LaN₂Re (#123), partner: MgO(001), face: (0 0 1) by a learned potential, on a structure that it relaxed and DFT didn't → MLIP work of adhesion to MgO(001) (MLIP-relaxed structure, no DFT relaxation) 0.42 J/m²